crystal, system, theory, remark, result
amorphous SiO2 on amorphous InGaZnO4, Ga atom (bonded to 5 O at 1.87 to 2.07 Å; bonded to the added O; 2.9 Å into the amorphous InGaZnO4 from the interface) at interstitial O (charge -2; 4.4 Å into the amorphous InGaZnO4 from the interface) in a stack, HSE06 ΔSCF, atoms' shifts narrowly missed their lab check; one small model of the interface; atoms move off their sites, core-level Ga 2p binding-energy shift (relative to the mean line inside the amorphous InGaZnO4 without the defect) -0.98 eV
a-In-Ga-O (cation ratio In:Ga = 1:1), "Ga atom (neighbours O at 1.79, 1.87, 1.87 and 2.00 Å; nearest metal In at 3.01 Å; 2.3 Å from the defect) at an O vacancy (charge +2; the missing O was bonded to 1 In and 3 Ga; nearest metals Ga at 2.2 Å, Ga at 2.3 Å, Ga at 2.3 Å, In at 2.7 Å and Ga at 3.0 Å)", HSE06 ΔSCF on r2SCAN geometries, "not checked against measurements; a learned potential made the glass; without the cell's charged background, about 0.2 eV higher per unit of positive charge", core-level Ga 2p binding-energy shift (relative to its element's mean in the defect-free film) 0.52 eV
amorphous In-Ga-Zn-O (In:Ga:Zn = 2:3:1), "Ga atom (with a share of the trapped electrons; neighbours O at 1.88, 1.89, 2.12 and 2.14 Å; nearest metal In at 2.71 Å; 1.95 Å from the defect) at an O vacancy (charge 0; the missing O was bonded to 2 In and 2 Ga; nearest metals In at 1.9 Å, Ga at 1.9 Å, Ga at 2.4 Å, In at 2.4 Å and In at 3.6 Å)", LAK ΔSCF on r2SCAN geometries, not checked against measurements; a learned potential made the glass, core-level Ga 2p binding-energy shift (relative to its element's mean in the defect-free film) -0.30 eV
amorphous In-Ga-Zn-O (In:Ga:Zn = 1:3:2), "Ga atom (with a share of the trapped electrons; neighbours O at 1.84, 1.90 and 2.18 Å; H at 1.84 Å; nearest metal Ga at 2.38 Å; 1.49 Å from the defect) at an O vacancy holding one H (charge -1; as H on metal; the missing O was bonded to 2 Ga and 1 Zn; nearest metals Ga at 1.5 Å, Ga at 1.7 Å, Zn at 2.3 Å, Ga at 3.2 Å and Ga at 3.3 Å)", HSE06 ΔSCF on r2SCAN geometries, "not checked against measurements; a learned potential made the glass; metals trap two of the electrons, and in HSE06 such forms are almost never as stable as charge +1; without the cell's charged background, about 0.2 eV higher per unit of positive charge", core-level Ga 2p binding-energy shift (relative to its element's mean in the defect-free film) -0.59 eV